Simulation summary

Crystal; Space group; System; Functional; Remark; Result; measured
O6 Sc3 Y1; R3̄; -; r2SCAN; -; "a-axis length 5.544 Å; c 14.82 Å; density ρ 4.038 g/cm³; nearest-neighbor distance averaged over all atoms 2.080 Å; average distance between Sc and its 6 nearest neighbours 2.144 Å"; -
B2 Mg1 O4; C2/c; -; r2SCAN; doubtful; a-axis length 9.275 Å; -
Al2 Se3; Cc; -1% isotropic strain within the (001) plane; r2SCAN; -; "a-axis length 11.70 Å; lattice parameter b 6.708 Å; c 7.394 Å; density ρ 3.874 g/cm³; nearest-neighbor distance averaged over all atoms 2.357 Å; shortest Al–X distance (X in the first shell) 2.308 Å"; unstrained Al2 Se3 (monoclinic, Cc): density 3.91 g/cm³
CaMgBiH; P4/nmm; -; HSE06; -; "a-axis length 4.429 Å; c 8.984 Å; density ρ 5.171 g/cm³; nearest-neighbor distance averaged over all atoms 2.674 Å"; -